Computed values

compound & symmetry & case & method & result \\
\hline
(100)-oriented CaTiN$_{2}$ surface & Pmmn, orthorhombic & d$_{slab}$ = 5.4 Å & r²SCAN+rVV10 & E$_{surf}$ 1.62 J/m^2 \\
PrNi$_{4}$Cd & F-43m, cubic & mercury dopant on a cadmium site, 1/4 substitution & PBEsol & DOS within ~0.4 eV of E$_{F}$ 1.738 states/eV per atom; spin polarization near the Fermi level 69.53 %; total magnetization of the cell 4.077 μB; largest atomic spin magnetic moment 1.631 μB \\